Computed values

C18H10Cl2As2O4 [P2_1/c, monoclinic] by rVV10 => incompressibility 17 GPa
Ag7Au [C2/m] by GGA-PBEsol => incompressibility 126 GPa
Ta3CoNi2Si3 [P3m1, trigonal] by MACE-MPA-0 (machine-learned potential) => incompressibility 193 GPa
NaLiCoS2 [Cm, monoclinic] by HSE => incompressibility 43 GPa
Mn5Ru [P-62m, hexagonal] by PET-OMat-S (machine-learned potential) => incompressibility 227 GPa
Mn2GaS4 [Fd-3m, cubic] by MACE-MPA-0 (machine-learned potential) (remark: not the ground state) => incompressibility 64 GPa
W3MoSe4Te4 [Cm, monoclinic] by MACE-MPA-0+D3(BJ) (machine-learned potential) => incompressibility 58 GPa
Cs5AuCl4 [C2/m, monoclinic] by PET-OMAD-S+D3(BJ) (machine-learned potential) => incompressibility 16 GPa
NiCl3 (nickel trichloride) [R-3, rhombohedral] by rev-vdW-DF2 => incompressibility 24 GPa
Cd2NiC10N4O8H14Cl4 [P-1, triclinic] by PET-OMat-S (machine-learned potential) => incompressibility 19 GPa
K2PdH6 [Fm-3m, cubic] by GGA-PBEsol => incompressibility 17 GPa
Sr2AsBr [R-3m, rhombohedral], on the lattice of Sr2AsCl by GGA-PBEsol => incompressibility 39 GPa
K2GeF6 (potassium hexafluorogermanate) [Fm-3m, cubic] by r²SCAN => incompressibility 26 GPa
wurtzite magnesium sulfide [P6_3mc, hexagonal] by r²SCAN => incompressibility 61 GPa; vs observed: MgS (Fm-3m): bulk modulus 78.9 GPa
Fe3PtNi2 [P3m1] by SevenNet-l3i5 (machine-learned potential) => incompressibility 204 GPa
AlGaSe2 [Cm] by rVV10 => incompressibility 31 GPa
Co5In2Ni [R3m, rhombohedral] by PET-OMat-S (machine-learned potential) => incompressibility 127 GPa
Cd2SSe [P3m1, trigonal] by GGA-PBEsol => incompressibility 56 GPa
simple cubic phosphorus by rVV10 => incompressibility 102 GPa; vs observed: bulk modulus 70.7 GPa (6-coordinate, high-pressure phase)
TaPd2Ni [I4/mmm, tetragonal] by HISS => incompressibility 245 GPa
TaIr2Co [Amm2, orthorhombic] by MACE-MPA-0 (machine-learned potential) => incompressibility 319 GPa
V2Mn3CoSn2 [R3m, rhombohedral] by MACE-MPA-0 (machine-learned potential) => incompressibility 128 GPa
C4H6O4 [P2_1/c, monoclinic] by r2SCAN+D3(BJ) => incompressibility 12 GPa
TaSbO5 [Pmc2_1, orthorhombic] by GGA-PBEsol => incompressibility 193 GPa
Ca4HfZr3S12 [Pm, monoclinic] by MACE-MPA-0 (machine-learned potential) => incompressibility 52 GPa
CsNa2Bi [Fm-3m, cubic], on the lattice of CsNa2Sb by r²SCAN => incompressibility 21 GPa
Y3Ni2CuAl3 [P-62m, hexagonal] by SevenNet-0 (machine-learned potential) => incompressibility 87 GPa
RhCo2Ir2Al5 [P4/mmm, tetragonal] by r²SCAN => incompressibility 217 GPa
Na4CdZnSn2 [C2/m, monoclinic] by MACE-MPA-0 (machine-learned potential) => incompressibility 23 GPa
Na2SiMoN4 [I-4], on the lattice of Na2GeMoN4 by r²SCAN => incompressibility 69 GPa
SrCuGa [P6_3/mmc, hexagonal] by HSEsol => incompressibility 42 GPa
Pt2Ni3 [I4/mmm], on the lattice of Pt2Ag3 by SevenNet-0 (machine-learned potential) => incompressibility 60 GPa